crystal, space group, case, functional, remark, result
In2AlP2As, I-4m2, -1.6% biaxial strain in the (001) plane, GFN1-xTB (tight binding), -, lowest optical phonon at the zone centre (negative if imaginary) 28.92 cm⁻¹
L12 Ni3Al, -, -, vdW-DF2, -, lowest optical phonon at the zone centre (negative if imaginary) 169.7 cm⁻¹
MoPt2-type WPt2, -, at 12 GPa, rev-vdW-DF2, -, lowest optical phonon at the zone centre (negative if imaginary) 117.8 cm⁻¹
TaVTi4Ga2, I4/mmm, -1% biaxial strain in the (001) plane, SevenNet-l3i5 (machine-learned potential), doubtful: it relaxed to a cell whose proportions differ from the given one's by over 8%, lowest optical phonon at the zone centre (negative if imaginary) -38.72 cm⁻¹
Ta5Pt intermetallic, "C2/m, #12", -0.75% biaxial strain in the (100) plane, DFT (r2SCAN), -, lowest optical phonon at the zone centre (negative if imaginary) 102.0 cm⁻¹
lithium yttrium sulfide LiYS2, "I41/amd, #141", -0.8% biaxial strain in the (001) plane, DFT-PBEsol, -, lowest optical phonon at the zone centre (negative if imaginary) 106.0 cm⁻¹; mean electronic relative permittivity 6.342; long-wavelength refractive index (mean over directions) 2.518; birefringence (extraordinary less ordinary index) -0.069
Al3PAs2, "Cmc21, #36", -, DFT-PBEsol, -, lowest optical phonon at the zone centre (negative if imaginary) 74.16 cm⁻¹; mean electronic relative permittivity 9.145; mean lattice thermal conductivity at 300 K 33.58 W/(m K); mean lattice thermal conductivity at 300 K with a single isotope of each element 33.58 W/(m K); long-wavelength refractive index (mean over directions) 3.024
Sr2CuGe, Amm2, -, DFT-PBEsol, -, lowest optical phonon at the zone centre (negative if imaginary) 68.56 cm⁻¹; electron-phonon coupling constant λ 0.343; electrons' mean free path at 300 K 5.436 nm
InAl3Sb2As2, "Cm, #8", +0.8% biaxial strain in the (010) plane, DFT (r2SCAN), -, lowest optical phonon at the zone centre (negative if imaginary) 43.46 cm⁻¹
lanthanum silver cadmium antimonide LaAgCdSb2, "P3m1, #156", +1.5% shear strain between [11-20] and [1-100], SevenNet-0 (machine-learned potential), -, lowest optical phonon at the zone centre (negative if imaginary) 44.65 cm⁻¹
strontium platinum fluoride SrPtF, "R-3m, #166", -, DFT (r2SCAN), -, lowest optical phonon at the zone centre (negative if imaginary) 68.60 cm⁻¹
Hf6NiGe2, P-62m, -, hybrid DFT (HSE06), -, lowest optical phonon at the zone centre (negative if imaginary) 96.10 cm⁻¹
strontium scandium niobium oxide Sr2ScNbO6, "Fm-3m, #225", on the lattice of Ba2ScNbO6, DFT (r2SCAN), -, lowest optical phonon at the zone centre (negative if imaginary) -130.3 cm⁻¹
Ba2CrVSO5, I4mm, on the lattice of Ba2CrNbSO5, SevenNet-0 (machine-learned potential), -, lowest optical phonon at the zone centre (negative if imaginary) -185.8 cm⁻¹
Hg3Zn2Te5, I-4m2, -, Stillinger-Weber (force field), -, lowest optical phonon at the zone centre (negative if imaginary) 29.55 cm⁻¹
B19 TiPt, Pmma, -, DFT-PBEsol, -, lowest optical phonon at the zone centre (negative if imaginary) 71.29 cm⁻¹